AlCaGa3Li4N8Sr3 [P-1] was studied in r2SCAN, where its calculated Eg equals 2.63 eV.